DFT results

hydroxylated (101) surface of α-cristobalite SiO<sub>2</sub>, 4.9 OH nm⁻², all single silanols, reaction O-SiH2(NHtBu)* + H → O-SiH2* + tBuNH2 (ligand's removal by a hydrogen atom; following O-H* + SiH2(NHtBu)2 → O-SiH2(NHtBu)* + tBuNH2; the grafted Si is bonded to one O of the surface), 1.63 nm² simulation cell by r2SCAN+rVV10 (remark: not checked against measurements; the saddle covers only part of the step) => transition-state energy relative to the adsorbed state 0.38 eV, E<sub>TS</sub> − E(separated reactants) 0.29 eV, reverse barrier height with respect to the products in their adsorbed state 0.08 eV, ΔE‡_overall, largest rise from any state to a subsequent one, desorption step included 0.61 eV
the gas-phase dissociation PbCl4 → PbCl3 + Cl by r2SCAN-D4//ωB97X-D3(BJ) (remark: not checked against measurements) => BDE(0 K) 2.43 eV
clean Ru(0001), reaction Hf(NMe2)4 → Hf(NMe2)3* + NMe2* (Hf(NMe2)4 = tetrakis(dimethylamido)hafnium) at a full inhibitor layer of C6H6 (bound by C6H6 → C6H6*; 2.5 per nm²), less one molecule per cell,, 1.57 nm² periodic slab model by r2SCAN+rVV10 (remark: not checked against measurements; the inhibitors move aside, over an unknown barrier) => energy of the transition state with respect to the separated reactants -0.65 eV, ΔE‡ (from the adsorbed state) 0.43 eV, TS energy on the inhibited surface relative to that on the uninhibited surface, each at its best site 2.54 eV, adsorbed-product state energy with respect to the isolated reactants -1.12 eV
ZnGaInO<sub>4</sub> (#10), vacancy–Li complex (VO–LiZn), ordered-cation model, ground-state structure for each q by DD-r2SCAN (remark: not checked against measurements) => (-/+) CTL above the VBM 3.45 eV, linear pressure coefficient of ε(+1/-1) − E<sub>VBM</sub> -9 meV/GPa, shift per unit pressure of the (+1/-1) trap depth measured from the conduction band edge, E<sub>C</sub> − E<sub>T</sub> 32 meV/GPa
vitreous Si<sub>2</sub>N<sub>2</sub>O, reaction Si-N + H2O → Si-OH + H-N of one molecule with one Si-N bond, at the product geometry, for one 1.75 Å bond chosen as representative, which had 4 N around the attacked Si and 3 Si around the leaving N, at 109° and 121° to the bond by r2SCAN+rVV10 (remark: a learned potential made the glass; the attacked bond doesn't fully break) => r(Si_attacked–N_leaving) 1.99 angstrom, Si(attacked)–O(molecule) distance 1.64 angstrom, separation between the incoming molecule's O and the transferred H 3.25 angstrom, distance d(N–H) between the leaving and transferred atoms 1.03 angstrom
OH adsorbed on Si(100)-(2×1), with one OH and one H on each dimer, and every OH on the same side of the row, coverage 0.85 × 10¹⁴ cm⁻², molecular state by rev-vdW-DF2//r2SCAN+rVV10 (remark: not checked against measurements; at best metastable, as a reacted form is lower in r2SCAN+rVV10; a bond of the surface opens) => adsorption energy E<sub>ads</sub> (negative = exothermic) -2.83 eV
PdZrGe (#62), r2SCAN-relaxed structure, b < a < c by LAK + Boltzmann transport with a constant mean free path (remark: the same calculation in r2SCAN missed its lab check; its Fermi surface is small, so slight doping could change this greatly) => apparent carrier concentration from the magnitude of the mean Hall coefficient at 295 K 0.214 ×10²² cm⁻³, carrier Hall mobility normalised to a mean free path of 1 nm at 295 K 1.57 cm²/Vs
I-loss channel forming VI⁻ in DEA to gaseous VI<sub>2</sub> by ωB97M-V//ωB97X-D3(BJ) (remark: not checked against measurements; a ground state's spin is unsure) => thermochemical threshold at 0 K 1.89 eV
the reaction CHOH* → CH* + OH* on Si-terminated CoSi2(111) by optB88-vdW//rev-vdW-DF2 (remark: not checked against measurements) => surface reaction energy ΔE, each adsorbate in its own cell -0.39 eV
gas-phase reaction BMe2(NHEt) → BMe2(NH2) + C2H4 by r2SCAN-D4//PBE0-D3(BJ) (remark: not checked against measurements) => reaction enthalpy at 298 K 74.0 kJ/mol
gas-phase dissociative ionization e⁻ + Si(CH2Ph)F3 → Si(CH2Ph)F2⁺ (rearranged) + F + 2 e⁻ by PBE0-D3(BJ)//ωB97X-D3(BJ) (remark: not checked against measurements) => thermochemical threshold at 0 K 13.51 eV
AlN(0001) with its top Al layer fully capped by NH<sub>2</sub> and NH<sub>3</sub> in a 3:1 ratio, surface N atom (bonded to 2 H and N; accepting 2 H bonds from N; 1.1 Å above the adsorbate-free surface's top heavy atom) beside reacted XeF2 (split into Xe (with no bond to the surface), F (with no bond to the surface) and F (on Al)), θ = 1.00 nm⁻² by HSE06 ΔSCF on r2SCAN+rVV10 geometries (remark: its lab check passed, but had no case like this; the slab has an unscreened polarization field; the slab's own field lowers the top's lines by roughly 0.55 eV against the substrate's; other products may be lower) => N 1s BE (vs. E<sub>vac</sub> of the adsorbate-free surface, one-point calibration to experiment) 403.51 eV, N 1s relative binding energy (substrate line set to zero) 2.75 eV
gaseous GeMe2, name: dimethylgermanium by r2SCAN-D4//ωB97X-D3(BJ) (remark: not checked against measurements) => vertical detachment energy of the anion 0.72 eV
an N dangling bond (backed by three Ga) near the interface of Al2O3 on GaN(0001), 1.1 Å into the GaN from interface 2, the N face, (000-1), of GaN against Al2O3, total charge 0, reaction: among the atoms of N• + H2, a step that breaks N-H and forms N-H by RPBE (remark: one path at one site in one model; a more direct path may be much lower; not checked against measurements) => transition-state energy relative to the isolated neutral dangling bond and gas-phase H<sub>2</sub> 1.28 eV
amorphous Si3N4 with 4.3 NH2 and 4.3 NH per nm², dicarbonyl(cyclopentadienyl)cobalt adsorbed, 1.16 nm² cell by r2SCAN+rVV10 (remark: not checked against measurements; one patch of a glass that a learned potential made; the slab has a lower form) => molecular ΔE<sub>ads</sub> (negative for binding) -0.75 eV
W (#229), isotropic in-plane tensile strain, (111) orientation, out-of-plane lattice spacing optimized by r2SCAN meta-GGA => biaxial elastic modulus M at small strain 575 GPa